Calculated properties

Si(110), with one H on each top Si atom versus amorphous SiO2 with 4.1 OH per nm², initial uptake of AsH3 with no inhibitor, precursor partial pressure 10 Pa by transition-state theory on r2SCAN+rVV10 (no better than guessing on published processes) (remark: this method missed its lab check on sticking probabilities; first steps on ideal surfaces, not a film's selectivity; one patch of a glass that a learned potential made; the limits are for a further step that takes 1 s or no time; the slab has a lower form; this approach missed its lab check on selectivity) => lower limit of log10 of the uptake rate on H-terminated Si(110) over that on SiO2 (400 °C) -0.2, lower limit of log10 of the uptake rate on H-terminated Si(110) over that on SiO2 (500 °C) -0.2, lower limit of log10 of the uptake rate on H-terminated Si(110) over that on SiO2 (600 °C) -0.1, upper limit of log10 of the uptake rate on H-terminated Si(110) over that on SiO2 (400 °C) 3.7, upper limit of log10 of the uptake rate on H-terminated Si(110) over that on SiO2 (500 °C) 3.2, upper limit of log10 of the uptake rate on H-terminated Si(110) over that on SiO2 (600 °C) 2.9